First-principles data

Q: What does PBE give for an ordered InP0.6As0.4(100) slab (Imm2) (4.3 Å film)?
A: The ionization potential is 5.27 eV.